crystal & system & functional & ground-state QTAIM charge of Ru [e] & Bader charge on core-ionised Ru, counting the hole's positive charge [e] \\
\hline
uncovered (0001) face of ruthenium & surface Ru atom (bonded to 9 Ru, and to N and Zr of the adsorbate; 0.2 Å above the adsorbate-free surface's top heavy atom) beside intact adsorbed Zr(NMe2)4, coverage 0.99 per nm² & r2SCAN on r2SCAN+rVV10 geometries & -0.04 & -0.30 \\